DFT results

Formula & Symmetry & Case & Theory & Remark & Result \\
\hline
the gas-phase ligand exchange AlF3 + Al(C2H5)3 → Al(C2H5)F2 + Al(C2H5)2F & - & - & r²SCAN-D4//ωB97X-D3(BJ) & not checked against measurements & molar reaction enthalpy ΔrH at T = 298 K -36.5 kJ/mol \\
layered hexagonal (held flat) Al0.67Sc0.33N with P on 8.33% of the anion sites & - & σ = 0, single SQS configuration, Al32Sc16P4N44 & r²SCAN+rVV10 & - & mean Bader net atomic charge on aluminum 2.49 e; mean Bader net atomic charge on scandium 1.84 e; mean Bader net atomic charge on nitrogen -2.31 e; mean Bader net atomic charge on phosphorus -1.98 e \\
the reaction Ti(HBr)(NH2)* → Ti(NH2)* + HBr* on N/Ti-terminated TiN(100) & - & - & harmonic transition-state theory on r²SCAN+rVV10//rev-vdW-DF2 & the same calculation in rev-vdW-DF2 missed its lab check on barriers; freeing the products takes more than this barrier; a reactant or product has no intact minimum & 200 °C forward rate constant, log10(k/s⁻¹) 6.2; 300 °C forward rate constant, log10(k/s⁻¹) 7.3; 400 °C forward rate constant, log10(k/s⁻¹) 8.1 \\
SiHCl* on Si-terminated HfSi(210) (cell axes b < c < a) & - & - & r²SCAN+rVV10//rev-vdW-DF2 & the same calculation in rev-vdW-DF2 missed its lab check & reaction energy to form it from the gases SiH4, HCl and H2 -1.81 eV \\
gaseous RuMeCl & - & name: chloro(methyl)ruthenium & ωB97M-V//ωB97X-D3(BJ) & a ground state's spin is unsure & triplet energy relative to the quintet (without ZPE) 0.06 eV \\
gas-phase dissociative ionization e⁻ + MoCpCl(CO)3 → MoCpCl(CO)2⁺ + CO + 2 e⁻ & - & - & PBE0-D3(BJ)//ωB97X-D3(BJ) & not checked against measurements & thermodynamic threshold energy at 0 K 8.49 eV \\
surface reaction SiHF3_ads → SiF3_ads + H_ads on C54-type TiSi2(131) terminated by both Si and Ti atoms (axis convention a < b < c) & - & - & r²SCAN+rVV10//rev-vdW-DF2 & the same calculation in rev-vdW-DF2 missed its lab check; no saddle, as the path falls straight to the products & barrier along the proposed path, relative to the adsorbed reactant 0.04 eV; maximum energy along the proposed reaction path, relative to the gas-phase reactant -1.32 eV \\
a-InGaZnO (In:Ga:Zn = 10:1:1) & - & O atom (bonded to 3 In at 2.06 to 2.11 Å), pristine, quenched model 2 & LAK on r²SCAN geometries & such values missed their lab check; a learned potential made the glass & ¹⁷O quadrupolar coupling constant C_Q 5.71 MHz \\
β-Si3N4(0001) with 6.0 NH2 and 6.0 NH per nm² & - & band of the antisymmetric C-H stretch of CH3 bonded to N (the higher in wavenumber of 2 such; 3 modes per cell) at the reacting site after the step N-H* + SiMe2(NMe2)2 → N-SiMe(NMe2)2* + CH4, 1.5 nm² cell & DFT (PBEsol) & the product may have lower forms & ⟨d⟩ of the stretching bonds 1.103 Å \\
C & Fd-3m & (100) equi-biaxial tensile straining with free Poisson relaxation perpendicular to the plane & DFT (r2SCAN) & - & out-of-plane strain at 24% biaxial strain -5.1 %; out-of-plane strain at 26% biaxial strain -5.8 %; out-of-plane strain at 28% biaxial strain -6.6 %; out-of-plane strain at 30% biaxial strain -7.4 %; out-of-plane strain at 32% biaxial strain -8.3 % \\
rutile TiO2 with 1 Ge for Ti in 8 formula units & - & (001) film at +2% biaxial strain, space group C2/m, the ideal rutile cell's axes a ≤ b & DFT (LDA) & not checked against measurements; functionals disagree on whether it's polar; undoped rutile TiO2 comes out much too soft; includes local shifts around the defects & ionic polarisation (point-charge model, formal valences) 0.0 μC cm⁻² \\
Cu2Al3 & P-3m1 & aluminum self-interstitial & RPBE + transition-state theory with r²SCAN vibrations & the same calculation in r2SCAN missed its lab check on diffusion in compounds & log10 D_defect (cm²/s) at 300 °C, in-plane (⊥ c) -5.3 \\
rocksalt MgO with 8 Mg replaced by Ca in a supercell of 16 formula units & - & constant-strain, single-domain values at 0 K for one stress-free quasirandom P1 structure, pseudocubic axes ordered a ≤ b ≤ c & DFT (PBEsol) & the same calculation in r2SCAN+rVV10 missed its lab check; r2SCAN+rVV10 misses the rise in permittivity seen in real (Be,Mg)O films & average static dielectric constant 24.4; static dielectric constant along a 27.5; static dielectric constant along b 22.2; εc(0) 23.6 \\
low-cristobalite SiO2(101) (single-silanol coverage: 4.9 nm⁻²) & - & band of the O-H stretch of weakly hydrogen-bonded OH bonded to Si (one mode per cell) at the reacting site before the step O-H* + InMe3 → O-InMe2* + CH4, 1.6 nm² supercell & DFT (PBEsol) & - & ⟨d⟩ of the stretching bonds 0.985 Å \\
BaCu2P4 & Fddd & r2SCAN structure, axes a < b < c & r²SCAN + spin-orbit coupling & - & average Fermi velocity 4.13 ×10⁵ m/s \\
aqueous conversion of [MnF2(H2O)4] (octahedral, sextet) to [MnF2(H2O)2] (tetrahedral, sextet) & - & balancing H2O in the liquid state & LC-ωPBE-D3(BJ)/SMD//B3LYP-D4 with no outer waters & not checked against measurements & ΔG°(25 °C) -7.2 kJ/mol \\
bixbyite In2O3 & - & hafnium-oxygen pair (Hf(In)–O(i)), charge +1, C1 symmetry, local vibrational mode: the highest of 2, mainly a stretch of O-O & RPBE at r²SCAN's lattice & its lab check passed, but had no case like this & ν_harm 881 cm-1 \\
a shorted capacitor of polar (Pca21) Hf0.5Zr0.5O2 (001) between Ti-ended TiN(111) electrodes & - & 8 cation planes thick, ordered alloy, rock-salt TiN strained to fit the film, abrupt single-domain model, polarization counted from cubic fluorite, with 1/6 O removed for each outermost cation at its top interface & RPBE on r²SCAN+rVV10 geometries & not checked against measurements; a band edge is near the Fermi level in r2SCAN+rVV10, so carriers may spill into the film; such voltages were far off in lab checks, mostly with the wrong sign & built-in potential at zero displacement field (top minus bottom electron barrier) -0.12 V \\
amorphous Ga2O3 & - & Ga atom (neighbours O at 1.78, 1.85, 1.89, 1.91 and 2.32 Å; nearest metal Ga at 2.92 Å; 4.92 Å from the defect) at an O vacancy (charge +1; the missing O was bonded to 3 Ga; nearest metals Ga at 1.9 Å, Ga at 2.4 Å, Ga at 3.0 Å, Ga at 3.2 Å and Ga at 3.7 Å) & HSE06 on r²SCAN geometries & a learned potential made the glass; this form is never the stable one in HSE06 & atomic s spin population ρs in the PAW sphere 0.001 electrons; p contribution to the atom's net spin in its projector augmented-wave (PAW) sphere 0.001 electrons; l = 2 spin population in the atom's PAW augmentation sphere 0.001 electrons \\
gaseous TiCp(OMe) & - & name: (cyclopentadienyl)(methoxo)titanium & ωB97M-V without VV10//ωB97X-D3(BJ) & not checked against measurements & mean static electronic polarisability 16.1 Å^3 \\
MoP & P-6m2 & freestanding 1.12-nm-thick (10-10)-oriented thin film, asymmetric slab of 8 atomic layers, ordered F adlayer (9.7 atoms/nm²) on the P-terminated top surface & RPBE on rescaled r²SCAN geometries & this method missed its lab check on elements' work functions & mean work function φ (upper and lower surfaces) 4.92 eV \\
dissociation of gaseous WCl4⁺ into WCl3 and Cl⁺ & - & - & ωB97M-V//ωB97X-D3(BJ) & not checked against measurements & fragmentation energy at 0 K 8.53 eV \\
reaction CH3* + O* → CH2* + OH* on the Mo(110) surface & - & - & optB88-vdW//rev-vdW-DF2 & not checked against measurements & energy of reaction with all species adsorbed separately 0.91 eV \\
SiCO glass without hydrogen (carbon content 9 at.%, represented by Si42C10O64) & - & one N2 molecule, one amorphous cell, at its Si7O7 ring bottleneck, nearest atom 2.31 Å from the center in the gas-free matrix, minimum penetrant–matrix distance N–O 2.52 Å & r²SCAN+rVV10 & the glass is a bond-switching model; for the intact gas, which may also react with the glass & hop distance over the barrier 9.7 Å; greatest start-to-end displacement of an atom of the glass matrix in the activated hop 0.0 Å; energy barrier for that single jump from its higher-energy side at coarser settings 1.06 eV; activation energy for that single hop out of the deeper well (coarser computational settings) 1.07 eV \\
pseudomorphic W on Fe(100) & - & 1 monolayer & r²SCAN+rVV10 & - & work function 4.85 eV; nearest-neighbor distance from the first layer to substrate Fe 2.52 Å; Bader charge q per atom, first atomic layer 0.05 e; absolute value of the Hirshfeld-projected spin moment per atom, top layer 0.41 μ_B; top-layer d-band center, εd − EF -0.05 eV \\
V-doped monoclinic HfO2 (P21/c) with 12.5% of cation sites doped and charge-compensating cation vacancies on 3.12% of cation sites & - & σ = 0, single SQS configuration, Hf27V4O64 & DFT (PBEsol) & not checked against measurements & average ion-clamped dielectric constant ε∞ 5.29 \\
perovskite-phase SrHfO3 with 1 scandium and 1 tantalum co-substituted for hafnium in every 8 formula units & - & lowest arrangement found, stress-free, space group P-1, pseudocubic axes a ≤ b ≤ c, single domain at 0 K and fixed strain & DFT (LDA) & not checked against measurements & b-axis relative permittivity between −1 and +1 MV/cm 30.3; change in polarization along b on applying 1 MV/cm 2.60 μC cm⁻²; Wst (1 MV/cm, E ∥ b) 1.30 J/cm³ \\
bulk SnO2 (P42/mnm) in which Nb substitutes for 4.17 mol% of the Sn (dopant density 1.1×10²¹ cm⁻³) & - & periodic neutral impurities, r2SCAN lattice of the undoped host, spin-orbit coupling neglected & HSE06 on r²SCAN geometries & not checked against measurements & mean energy of the second-lowest majority-spin Nb d level in the conduction band (above the valence band edge) 5.71 eV; bottom of the second-lowest majority-spin Nb d level in the conduction band (above the valence band edge) 5.49 eV; top of the second-lowest majority-spin Nb d level in the conduction band (above the valence band edge) 5.86 eV; filling of the second-lowest majority-spin Nb d level in the conduction band 0.0 %; share on Nb of the second-lowest majority-spin Nb d level in the conduction band 72 % \\
an O vacancy near the interface of amorphous Al2O3 on β-Ga2O3(-201) & - & 2.6 Å into the amorphous Al2O3 from interface 2, at a site bonded to 3 Al & TASK & one site in one model; includes a wider rearrangement of the stack; not converged with the cell's size; a lower structure may be missing; the same calculation in HSE06 missed its lab check & Hubbard U of the defect level, U_eff, with q = +1 as the middle charge state -0.39 eV \\
product complex of the gas-phase ligand exchange Ni(CH2CHCH2)Cp + SiH3N(CH3)2 → Ni(N(CH3)2)Cp + SiH3CH2CHCH2 & - & singlet state & PBE0-D3(BJ)//ωB97X-D3(BJ) & not checked against measurements & relative enthalpy ΔH at 298 K (isolated reactants taken as zero) 52.1 kJ/mol \\
interstitial Na in amorphous Al3O3N & - & q = +1 e, Fermi level in mid-gap, arithmetic mean over the global-minimum sites of the cells & DD-PBE0 on r²SCAN geometries & not checked against measurements; a learned potential made the glass; the glass settled further in some cells & solution energy relative to an isolated Na atom -2.22 eV \\
H_i in a-In-Ga-Zn-O (In:Ga:Zn = 2:1:3) & - & model 3 (162 atoms/cell) & DFT (r2SCAN) & a learned potential made the glass; not checked against measurements; the RPA puts such levels lower in energy & charge transition level ε(+1/-1) below the CBM using the lowest-energy site of each charge state (-1 state restricted to the hydride) -0.94 eV; defect level +1/-1 below EC (positive = below the CBM), with each charge state at its minimum-energy site -0.74 eV \\